Computed values

| formula | symmetry | system | method | result |
|---|---|---|---|---|
| tetragonal Zn$_{4}$BeS$_{5}$ | I$\bar{4}$, tetragonal | - | HSE06 | calculated smallest direct gap 3.80 eV; mass density 3.83 g/cm3; ΔE vs. competing phases 12 meV per atom |
| hexagonal Ti$_{2}$Ni$_{3}$Be | P6$_{3}$/mmc, hexagonal | vacancy: Ti | r²SCAN, with the LDA for the positron, unrelaxed | positron lifetime at the Ti vacancy 195 ps |
| tetragonal TiTaMo | I4mm, tetragonal | - | r2SCAN | magnetic moment 0.0 μ_B/atom |
| AgZn2InS4 | I-42m | - | r2SCAN | heat of formation -0.8 eV per atom |